{"compound": "SbAsS3", "space_group": "Pnma", "system": "electrons", "method": "HSE06 with spin–orbit coupling", "highest power factor over relaxation time (300 K) [×10¹⁰ W/(m K² s)]": 13, "highest power factor over relaxation time (600 K) [×10¹⁰ W/(m K² s)]": 38, "highest power factor over relaxation time (900 K) [×10¹⁰ W/(m K² s)]": 59}
{"compound": "HfS2", "space_group": "P2_1/m", "system": "negative charge carriers (e⁻)", "method": "HSE06 with spin–orbit coupling", "highest power factor over relaxation time (with a coefficient of at least 100 microvolt per K, 300 K) [×10¹⁰ W/(m K² s)]": 4.3, "highest power factor over relaxation time (with a coefficient of at least 100 microvolt per K, 600 K) [×10¹⁰ W/(m K² s)]": 25}
{"compound": "BaSrAs6", "space_group": "Cm", "system": "electrons", "method": "HSE06 with spin–orbit coupling", "highest power factor over relaxation time (with a coefficient of at least 100 microvolt per K, 600 K) [×10¹⁰ W/(m K² s)]": 20, "highest power factor over relaxation time (with a coefficient of at least 100 microvolt per K, 900 K) [×10¹⁰ W/(m K² s)]": 44}
{"compound": "ThNBr", "space_group": "P4/nmm", "system": "p-type transport", "method": "r2SCAN with spin–orbit coupling", "highest power factor over relaxation time (300 K) [×10¹⁰ W/(m K² s)]": 34, "highest power factor over relaxation time (600 K) [×10¹⁰ W/(m K² s)]": 64, "highest power factor over relaxation time (900 K) [×10¹⁰ W/(m K² s)]": 78}
{"compound": "Ca(NH2)2", "space_group": "P2_1/c", "system": "p-type transport", "method": "r2SCAN with spin–orbit coupling", "highest power factor over relaxation time (300 K) [×10¹⁰ W/(m K² s)]": 28, "highest power factor over relaxation time (600 K) [×10¹⁰ W/(m K² s)]": 53, "highest power factor over relaxation time (900 K) [×10¹⁰ W/(m K² s)]": 60}
{"compound": "CsNdS2", "space_group": "R-3m", "system": "negative charge carriers (e⁻)", "method": "r2SCAN with spin–orbit coupling", "highest power factor over relaxation time (300 K) [×10¹⁰ W/(m K² s)]": 11, "highest power factor over relaxation time (600 K) [×10¹⁰ W/(m K² s)]": 31, "highest power factor over relaxation time (900 K) [×10¹⁰ W/(m K² s)]": 55}
{"compound": "Mg2CdSeS2", "space_group": "Cmc2_1", "system": "p-type transport", "method": "HSE06 with spin–orbit coupling", "highest power factor over relaxation time (300 K) [×10¹⁰ W/(m K² s)]": 7.7, "highest power factor over relaxation time (600 K) [×10¹⁰ W/(m K² s)]": 18, "highest power factor over relaxation time (900 K) [×10¹⁰ W/(m K² s)]": 27}
{"compound": "Ru3Al2Si3", "space_group": "P-1", "system": "negative charge carriers (e⁻)", "method": "HSE06 with spin–orbit coupling", "highest power factor over relaxation time (with a coefficient of at least 100 microvolt per K, 300 K) [×10¹⁰ W/(m K² s)]": 13}